compound  symmetry  theory  magnetic moment [Bohr magnetons per atom]
LiB2O2N  I-4m2  r2SCAN  0.00